Calculated properties

Ni5SnSb [P4/mmm] by GGA-PBEsol → elastic constant C33 225.2 GPa, elastic constant C44 71.96 GPa, νH 0.356, longitudinal wave speed cL in a polycrystal 5.065 km s⁻¹, transverse acoustic velocity vT in polycrystalline form 2.393 km s⁻¹, θD from elastic constants 334.9 K
Sr2HFCl2 [P-4m2] by optPBE-vdW → elastic constant C33 65.53 GPa, elastic constant C44 26.52 GPa, νH 0.271, longitudinal wave speed cL in a polycrystal 4.658 km s⁻¹, transverse acoustic velocity vT in polycrystalline form 2.612 km s⁻¹, θD from elastic constants 318.0 K
Mo4Nb3Ta [P4/mmm] by GGA-PBEsol → elastic constant C33 413.9 GPa, elastic constant C44 66.38 GPa, νH 0.334, longitudinal wave speed cL in a polycrystal 5.738 km s⁻¹, transverse acoustic velocity vT in polycrystalline form 2.863 km s⁻¹, θD from elastic constants 377.2 K
Ni6GeSi2 [P-62m] by GGA-PBEsol → elastic constant C33 203.4 GPa, elastic constant C44 103.1 GPa, νH 0.341, longitudinal wave speed cL in a polycrystal 6.154 km s⁻¹, transverse acoustic velocity vT in polycrystalline form 3.023 km s⁻¹, θD from elastic constants 454.8 K